Calculated properties

B32 LiGa was studied in r²SCAN, where its average QTAIM atomic volume of Li equals 3.6 Å3 and its average QTAIM atomic volume of Ga equals 25.8 Å3.
CrCl2F (No. 71) was studied in r²SCAN+U+rVV10, where its effective mass of electrons in the layer plane equals 1.6 m_0, its m_e* (DOS) equals 6.2 m_0, its conduction band effective density of states N_c at 300 K equals 3.8e+20 per cm³, its energy difference from the first conduction band to the next with the same spin equals 0.21 eV, its hole effective mass equals 2.6 m_0 and its effective hole mass in the layer plane equals 2.2 m_0.
Within r²SCAN, Rh4Ir2Pt3 (No. 12) is found to have a Rh 4d PDOS at E_F (states/eV/Rh atom) of 1.45, an Ir 5d PDOS at E_F (states/eV/Ir atom) of 1.43 and a Pt 5d PDOS at E_F (states/eV/Pt atom) of 0.92.
Within r²SCAN, Ag3TiF8 (No. 21) is found to have an enthalpy of formation of -2.2 eV/atom.
Within r²SCAN, Y4CoCu3 (No. 123) is found to have a μ_Co of 1.50 μB.
BaMgNiF7 (P21/c) was studied in r²SCAN+U, where its V_zz at the Ba nucleus equals -6.83 ×10²¹ V/m², its quadrupole asymmetry parameter for barium equals 0.83, its magnitude of C_Q(Ba) equals 39.0 MHz, its highest Ba NQR frequency equals 21.6 MHz, its V_zz at the Mg nucleus equals -0.76 ×10²¹ V/m² and its quadrupole asymmetry parameter for magnesium equals 0.72.
K2CeScS4 (No. 10) was studied in r²SCAN+rVV10, where its μ_0M_s equals 0.057 T.
Li4MnRhO6 (C2) was studied in r²SCAN+U, where its enthalpy of formation equals -1.9 eV/atom.
Within r²SCAN, SmPtSn (No. 189) is found to have a mean atoms-in-molecules (AIM) charge on Sm of 1.59 e, a mean atoms-in-molecules (AIM) charge on Pt of -1.64 e and a mean atoms-in-molecules (AIM) charge on Sn of 0.05 e.
Within r²SCAN+U, Cu2NiO4 (No. 15) is found to have an enthalpy of formation of -0.7 eV/atom.
Within r²SCAN, Sr2AlUS6 (No. 14) is found to have an atomic volume of 23 Å^3/atom.
Sr2AuGe (No. 11) was studied in r²SCAN, where its CIELAB lightness equals 75, its a* value equals 3, its b* (CIELAB color) equals 10 and its CIELAB chroma C* equals 10.
Within r²SCAN, Y6BiP2S3 (No. 12) is found to have a N(E_F) of 0.33 per eV per atom.
Within r²SCAN+rVV10, Ba2Cu2ZrSe5 (No. 12) is found to have a V_zz at the Ba nucleus of -6.49 ×10²¹ V/m², a quadrupole asymmetry parameter for barium of 0.93, a magnitude of C_Q(Ba) of 37.1 MHz, a highest Ba NQR frequency of 21.0 MHz, a V_zz at the Cu nucleus of 1.59 ×10²¹ V/m² and a quadrupole asymmetry parameter for copper of 0.05.
Within r²SCAN, Ti5Mn7 (No. 164) is found to have an ω_p of 2.78 eV, a root mean square (RMS) electron velocity on the Fermi surface of 2.60 ×10⁵ m/s, an interconnect figure of merit ρλ of 18.3 ×10⁻¹⁶ Ω m², a lowest free-carrier plasma energy of 2.21 eV, a plasma frequency along the direction where it is highest of 3.03 eV and a ρ_0λ along the best axis of 16.3 ×10⁻¹⁶ Ω m².
Co6O5F7 (No. 1) was studied in r²SCAN+U shifted to the HSE06 gap, where its index of refraction at 589 nm for light polarized almost perpendicular to the ac-plane equals 2.66, its index of refraction at 589 nm for light polarized 10° from the c-axis equals 3.32 and its principal refractive index at 589 nm (25° from a) equals 3.31.
151Eu Mössbauer spectroscopy of KEu4F10 (No. 87) was studied in r²SCAN, where its Eu isomer shift relative to EuF3 equals -11.3 mm/s, its e²qQ for Eu equals 4.70 mm/s, its V_zz at the Eu nucleus equals 3.74 ×10²¹ V/m² and its quadrupole asymmetry parameter for europium equals 0.76.
MgAgInSn (No. 8) was studied in r²SCAN, where its bare Drude plasma energy equals 4.75 eV, its minimum unscreened ħω_p over polarizations equals 3.22 eV, its energy of the lowest plasmon mode equals 11.38 eV, its −Re(ε)/Im(ε) at a wavelength of 633 nm equals 0.18, its absorptance averaged over the solar spectrum in the opaque limit equals 32 % and its light transmittance τ_v of a 10 nm layer equals 13 %.
Within r²SCAN, Cr3MnGa2 (No. 99) is found to have a d ln M/d ln V of 1.25 and a B of 89.4 GPa.
Ba2InGa3Ge4 (P-4m2) was studied in r²SCAN, where its B_0 equals 52 GPa.
Mg2ZrAg3 (P4/mmm) was studied in r²SCAN, where its ω_p equals 5.39 eV, its root mean square (RMS) electron velocity on the Fermi surface equals 6.94 ×10⁵ m/s, its interconnect figure of merit ρλ equals 12.2 ×10⁻¹⁶ Ω m², its lowest free-carrier plasma energy equals 3.72 eV, its plasma frequency along the direction where it is highest equals 6.06 eV and its ρ_0λ along the best axis equals 9.76 ×10⁻¹⁶ Ω m².
Within r²SCAN, ZrNiPdAl (No. 186) is found to have a mean imaginary part of the interband dielectric function from 800 to 2500 nm of 22.
Within r²SCAN+rVV10 shifted to the HSE06 gap, ZnBeTe2 (No. 115) is found to have a static refractive index n(0) of 2.68, an ion-clamped dielectric constant of 7.19, a refractive index at 589 nm of 2.88, a birefringence in the long-wavelength limit of 0.019, a birefringence Δn at 589 nm of 0.017 and a threshold energy for direct absorption of 1 per micrometer of 3.07 eV.
C17H15N3S2 (P-1) was studied in r²SCAN+rVV10 shifted to the HSE06 gap, where its index of refraction at 589 nm for light polarized 34° from the c-axis equals 1.68, its principal refractive index at 589 nm (50° from a) equals 2.05 and its refractive index for 589 nm light polarised at an angle of 37° to the b-axis equals 2.13.